Hf4FeZn3 (space group P4/mmm), spins alternating (001) planes by DFT-LDA -> density of states within about 0.4 eV of the Fermi energy 0.578 states/eV per atom, maximum local spin moment 0.703 Bohr magnetons
Mg7 Se5 Te2 (space group R3m) by r2SCAN meta-GGA -> lattice parameter along the a axis 4.301 Å, lattice parameter c 73.92 Å, crystal density 3.450 g/cc, mean nearest-neighbor separation 2.598 Å, shortest bond length from Mg to its first coordination sphere 2.571 Å, maximum distance from Mg to its first-shell neighbors 2.789 Å
La3 Rh1 Te2 (space group I4/mmm) by HSEsol+SOC -> average volume per atom 30.9 Å^3/atom
Al6 Fe1 Ga2 (space group P-62m), ferromagnetic alignment by DFT (PBEsol) -> calculated band gap E<sub>g</sub> 0.00 eV
As1 Ga1 In5 N5 (space group Cm), -2% isotropic strain within the (001) plane by PET-MAD-S 1.6 (machine-learned potential) -> ΔE vs. the undeformed cell 7.849 meV per atom, average in-plane normal stress (+ tensile, − compressive) -3.926 GPa
RbScTe2 (space group R-3m) by r2SCAN meta-GGA -> formation enthalpy -1.48 eV/atom
Cu1 Sb3 Ta2 (space group P-4m2) by MACE-MPA-0 (machine-learned potential) (remark: without LO-TO splitting) -> ω<sub>max</sub>(Γ) 180 1/cm
Be2HgZn2Se5 (space group R3m), +1.5% uniaxial strain along [11-20], other dimensions held by HSE06 hybrid DFT -> calculated band gap E<sub>g</sub> 1.53 eV
Al1 Cu5 Pt1 (space group R3m) by HSE06 hybrid DFT -> formation enthalpy -0.09 eV/atom
Mg1 N1 V3 (space group Pm-3m) by DFT (PBEsol) -> formation enthalpy -0.42 eV/atom
cubic Bi<sub>2</sub>Sn<sub>2</sub>O<sub>7</sub>, under biaxial strain of +2% in the (110) plane, other dimensions fixed by DFT (PBEsol) -> effective mass of electrons 0.38 mₑ
Ca1 O6 Rh2 Sr1 (space group C2/m) by DFT (PBEsol) (remark: doubtful) -> average volume per atom 11.4 Å^3/atom